Simulation summary

* rhombohedral C1 Cs1 Er6 I12 (space group R-3): DFT-r2SCAN (remark: 4f moments left out) magnetization M 0.0 μB/atom